DFT results

## α-Al2O3 (space group R-3c), Zn on Al's site, charge 0, spin 1/2, about C1 symmetry, nucleus: O with 3 Al at 1.83 to 1.92 Å and 1 Zn at 1.94 Å, 2.71 Å from the atom with the most spin
HSE06 results
PAW-sphere p spin population of the atom: 0.058 electrons

## low quartz (SiO₂), complex formed by a carbon-for-silicon substitution and a carbon-for-oxygen substitution, charge -1, spin 1/2, about C1 symmetry, nucleus: O with 2 Si at 1.60 to 1.63 Å, 2.84 Å from the atom with the most spin
HSE06 results
remark: this charge is never the stable one
PAW-sphere p spin population of the atom: 0.016 electrons

## polar orthorhombic HfO₂ (space group Pca2₁), vacant oxygen site, charge -1, spin 1/2, on the O site with 4 Hf at a mean 2.18 Å, about C1 symmetry, nucleus: O with 3 Hf at 2.01 to 2.18 Å, 2.18 Å from the atom with the most spin
HSE06 results
remark: the electron may be partly the host's own
PAW-sphere p spin population of the atom: 0.016 electrons

## β-Si₃N₄, complex formed by hydrogen in an interstitial position and a phosphorus-for-silicon substitution, charge -1, spin 1/2, about C1 symmetry, nucleus: N with 2 Si at 1.65 to 1.66 Å, 2.51 Å from the atom with the most spin
HSE06 results
remark: this charge is never the stable one
PAW-sphere p spin population of the atom: 0.056 electrons